With r²SCAN and r²SCAN+rVV10, we obtain for BiYCaSe<sub>4</sub> in P2/m, no. 10 a static relative permittivity of 20.0.
With r²SCAN+U and HSE06, we obtain for quadruple perovskite Fe<sub>4</sub>Cu<sub>3</sub>SmO<sub>12</sub> a static relative permittivity of 22.6.
With r²SCAN+U and HSE06, we obtain for Dy<sub>2</sub>CoS<sub>2</sub>O<sub>14</sub>Te<sub>2</sub> in P-1, no. 2 a static relative permittivity of 8.5.
Calculations on Tl<sub>2</sub>Ni(SO<sub>4</sub>)<sub>2</sub>·6H<sub>2</sub>O in P2<sub>1</sub>/c, no. 14 with r²SCAN+U and HSE06 yield a static relative permittivity of 8.2.
In the lab, SnCdP2 (I-42d) shows a static permittivity of 11.8 (chalcopyrite, 300 K, unpolarized, infrared). Calculations on SnCdP<sub>2</sub> chalcopyrite with r²SCAN and r²SCAN+rVV10 yield a static relative permittivity of 13.3.
With r²SCAN, we obtain for CrCs<sub>2</sub>O<sub>4</sub> in Pnma, no. 62 a static relative permittivity of 7.0.
With r²SCAN, we obtain for AlCdLa<sub>3</sub>S<sub>7</sub> in P6<sub>3</sub>, no. 173 a static relative permittivity of 18.1.
Experiment gives NbAlO4 (C2/m) a static permittivity of 12 (ceramic, at microwave frequency). With r²SCAN, we obtain for NbAlO<sub>4</sub> in P2/c, no. 13 a static relative permittivity of 22.0.
With r²SCAN, we obtain for α-OsP<sub>4</sub> a static relative permittivity of 19.6.
With r²SCAN and HSE06, we obtain for Ba2Fe2OS2F2 in I4/mmm a static relative permittivity of 15.2.
Calculations on GaTaO4 in C2/m with r²SCAN yield a static relative permittivity of 12.3.
Calculations on Mn2FeGaO6 in P1 with r²SCAN+U and HSE06 yield a static relative permittivity of 15.9.
With r²SCAN+U and HSE06, we obtain for MnZr<sub>4</sub>P<sub>6</sub>O<sub>24</sub> in R-3, no. 148 a static relative permittivity of 9.1.
In experiments on FeSO4 (phase not stated), the static permittivity is 14.2 (288 K). Calculations on α-FeSO<sub>4</sub> with r²SCAN+U and HSE06 yield a static relative permittivity of 7.2.
With r²SCAN, we obtain for Sc2Se3 in C2/m a static relative permittivity of 22.6.
With r²SCAN, we obtain for Ag2HgGeS4 in I-42m a static relative permittivity of 14.1.
Calculations on MnSrBaO<sub>4</sub> in I4mm, no. 107 with r²SCAN+U and HSE06 yield a static relative permittivity of 33.1.
Calculations on BaAlBO<sub>3</sub>F<sub>2</sub> in P-62c, no. 190 with r²SCAN yield a static relative permittivity of 8.9.
Calculations on Zr<sub>3</sub>HfSr<sub>4</sub>O<sub>12</sub> in P-1, no. 2 with r²SCAN yield a static relative permittivity of 33.9.
Calculations on TaCu<sub>3</sub>TeS<sub>3</sub> in R3m, no. 160 with r²SCAN yield a static relative permittivity of 6.8.
With r²SCAN+U and HSE06, we obtain for VZn<sub>2</sub>O<sub>4</sub> in Imma, no. 74 a static relative permittivity of 19.2.
Calculations on CoZnTeO<sub>6</sub> in P-31c, no. 163 with r²SCAN+U and HSE06 yield a static relative permittivity of 13.9.
With r²SCAN and r²SCAN+rVV10, we obtain for WO<sub>9</sub>S<sub>2</sub> in P2<sub>1</sub>/c, no. 14 a static relative permittivity of 5.0.
Calculations on Ga<sub>2</sub>Mg<sub>2</sub>Se<sub>4</sub>S in P-3m1, no. 164 with r²SCAN and r²SCAN+rVV10 yield a static relative permittivity of 10.8.